Simulation summary

Calculations on intact adsorbed SiMe3(NMe2) on bare Ru(0001) slab (coverage 0.99 per nm²) with r2SCAN on r2SCAN+rVV10 geometries yield a Φ_(surface+adsorbate) of 3.49 eV.

Calculations on intact adsorbed H2O on bare Ir(111) slab (coverage 0.98 per nm²) with r2SCAN on r2SCAN+rVV10 geometries yield a Φ_(surface+adsorbate) of 4.96 eV.

Calculations on intact adsorbed benzaldehyde on bare Mo(110) slab (coverage 0.89 per nm²) with r2SCAN on r2SCAN+rVV10 geometries yield a Φ_(surface+adsorbate) of 4.04 eV.